Computed values

Calculations on strontium dioxide in No. 63 (-3% [100] uniaxial strain, lateral dimensions fixed) with GAM yield a strain energy Es of 3.820 meV per atom and a uniaxial stress (+ tensile, − compressive) of -1.806 GPa. Calculations on RbScTe2 in R-3m with DFT-r2SCAN yield an atomic volume of 34.3 Å³ per atom. With DFT-r2SCAN, we obtain for barium fluorotitanate in No. 166 a total (electronic + ionic) dielectric constant of 10.5. With SOGGA, we obtain for In2Ga2PAs3 in No. 156 a calculated electronic band gap of 0.00 eV. Calculations on LaAgSi in No. 109 with DFT-PBEsol yield an atomic volume of 23.0 Å³ per atom. With DFT-PBEsol, we obtain for ScInN2 in No. 156 a formation energy of -0.90 eV atom⁻¹. With DFT-HSE06, we obtain for Sr2AgCuAs2 in No. 187 (remark: without LO-TO splitting) a highest optical phonon frequency at Γ of 203 cm-1. Calculations on YInCO in No. 186 with DFT-r2SCAN yield a lowest zone-centre optic mode frequency (negative when imaginary) of 59.01 cm-1, an ε∞ (isotropic average) of 7.502 and a n∞ (orientational average) of 2.739. With DFT-HSE06, we obtain for Ni6TaSb in No. 65 an atomic volume of 12.2 Å³ per atom. Calculations on KZn4Sb3 in P4/mmm with MS0 yield a formation energy of -0.13 eV atom⁻¹. With EAM (force field), we obtain for MoWAu8 in No. 65 (remark: without LO-TO splitting) a highest optical phonon frequency at Γ of 159 cm-1. Calculations on cristobalite-type aluminum orthophosphate in No. 82 (+0.75% axial strain in the [100] direction) with GAM yield a calculated minimum vertical band gap of 5.473 eV. With PET-MAD-S 1.6 (machine-learned potential), we obtain for NbMoN2 in No. 58 a lowest zone-centre optic mode frequency (negative when imaginary) of -206.5 cm-1. Calculations on Fr4BiAsSb4 in No. 42 with DFT-r2SCAN yield an atomic volume of 51.4 Å³ per atom. Calculations on Ba2ZnAl in No. 123 with DFT-HSE06 yield a D(E) averaged from about 0.2 eV below to about 0.2 eV above EF of 0.657 states/eV per atom, a mean magnitude of the group velocity on the Fermi surface of 4.202 10⁵ m/s, a shear modulus (VRH average) of 16.50 GPa, an E_VRH of 39.65 GPa, a second-order elastic constant C11 of 46.44 GPa and a second-order elastic constant C12 of 5.30 GPa. Calculations on wurtzite beryllium selenide (+4.5% shear deformation between [1-100] and [11-20]) with PBEsol+D3 yield a calculated electronic band gap of 3.85 eV. When unstrained BeSe (F-43m) is measured, the band gap is 4.0 eV.